Simulation summary

DD-r²SCANH run on M-fergusonite SmNbO4 (remark: 4f levels left out) finished: DD-r²SCANH E_g(min. direct) − E_g(fundamental) = 0.16 eV
DD-r²SCANH with spin-orbit coupling run on tetragonal Ag2ZnSnS4 (I-42m) finished: DD-r²SCANH E_g(min. direct) − E_g(fundamental) = 0.00 eV
DD-r²SCANH with spin-orbit coupling run on monoclinic Zn3Ta2O8 (C2/c) finished: DD-r²SCANH E_g(min. direct) − E_g(fundamental) = 0.01 eV
DD-r²SCANH with spin-orbit coupling run on triclinic HfZr3O8 (P1) finished: DD-r²SCANH E_g(min. direct) − E_g(fundamental) = 0.21 eV
DD-r²SCANH with spin-orbit coupling run on trigonal CaZn2N2 (P-3m1) finished: DD-r²SCANH E_g(min. direct) − E_g(fundamental) = 0.00 eV
DD-r²SCANH with spin-orbit coupling run on zinc-blende GaAs (F-43m) finished: DD-r²SCANH E_g(min. direct) − E_g(fundamental) = 0.00 eV
DD-r²SCANH run on orthorhombic CsPrHgSe3 (Cmcm) (remark: 4f levels left out) finished: DD-r²SCANH E_g(min. direct) − E_g(fundamental) = 0.00 eV
DD-r²SCANH with spin-orbit coupling run on monoclinic Cd3Se2S (Cc) finished: DD-r²SCANH E_g(min. direct) − E_g(fundamental) = 0.00 eV